formula	symmetry	theory	two-signed Seebeck coefficient at 300 K [μV/K]
rhombohedral La2GeTe	R-3m, No. 166	Boltzmann transport in two models of scattering (r²SCAN's bands fitted to HSE06's, with spin-orbit coupling)	-17